1. pristine Pt(111) surface, reaction Pt(MeCp)Me3 → Pt(MeCp)Me2* + Me* (dissociative adsorption), lateral cell area of 1.07 nm²: r²SCAN+rVV10 (remark: crowded by its periodic images; its electronic state is in doubt) QTAIM (Bader) charge of the reacting C atom at the transition state -0.20 e
2. clean InAs(110) surface, etch step CF3I(g) → CF3 (on 1 In) + I (on 1 As) (CF3I breaking its C-I bond), A = 1.57 nm² per surface cell: r²SCAN+rVV10 TS Bader partial charge on the reacting C atom 1.58 e, TS Bader partial charge on the reacting I atom -0.10 e